{"compound": "ScRh₅Ge₃", "space_group": "P6₃/m, #176", "method": "r²SCAN", "total magnetic moment per atom [Bohr magnetons per atom]": 0.00}
{"compound": "Ag₂ZnSiO₄", "space_group": "P2/c, #13", "method": "r²SCAN", "total magnetic moment per atom [Bohr magnetons per atom]": 0.00}
{"compound": "LaICl2", "space_group": "P21/m", "method": "r2SCAN+rVV10", "total magnetic moment per atom [Bohr magnetons per atom]": 0.00}
{"compound": "BaLaPd₂P₂", "space_group": "P2₁, #4", "method": "r²SCAN", "total magnetic moment per atom [Bohr magnetons per atom]": 0.00}
{"compound": "LiTi₂O₄", "space_group": "Imm2, #44", "method": "GGA-PBEsol", "total magnetic moment per atom [Bohr magnetons per atom]": 0.00}
{"compound": "SmInSe2", "space_group": "R-3m", "method": "r2SCAN+rVV10", "remark": "4f moments left out", "total magnetic moment per atom [Bohr magnetons per atom]": 0.00}
{"compound": "CsYHgTe₃", "space_group": "Cmcm, #63", "method": "r2SCAN+rVV10", "total magnetic moment per atom [Bohr magnetons per atom]": 0.00}
{"compound": "InBr", "space_group": "I41/amd", "method": "r2SCAN+rVV10", "total magnetic moment per atom [Bohr magnetons per atom]": 0.00}
{"compound": "W₄Cr", "space_group": "I4/m, #87", "method": "r²SCAN", "total magnetic moment per atom [Bohr magnetons per atom]": 0.00}
{"compound": "Ir3Pt2B", "space_group": "R3m", "method": "r²SCAN", "total magnetic moment per atom [Bohr magnetons per atom]": 0.00}
{"compound": "LiCa₂Pt", "space_group": "Fm3̄m, #225", "method": "r²SCAN", "total magnetic moment per atom [Bohr magnetons per atom]": 0.00}
{"compound": "Tl₂BaS₂", "space_group": "R3̄m, #166", "method": "r²SCAN", "total magnetic moment per atom [Bohr magnetons per atom]": 0.00}
{"compound": "KIn2S3", "space_group": "P-3m1", "method": "r2SCAN+rVV10", "total magnetic moment per atom [Bohr magnetons per atom]": 0.00}
{"compound": "In₄TeSe₅", "space_group": "Pm, #6", "method": "r2SCAN+rVV10", "total magnetic moment per atom [Bohr magnetons per atom]": 0.00}
{"compound": "ZnCN2", "space_group": "R3m", "method": "r²SCAN", "total magnetic moment per atom [Bohr magnetons per atom]": 0.00}
{"compound": "ScPb", "space_group": "P4/mmm, #123", "method": "r²SCAN", "remark": "the magnetic order is undecided", "total magnetic moment per atom [Bohr magnetons per atom]": 0.35}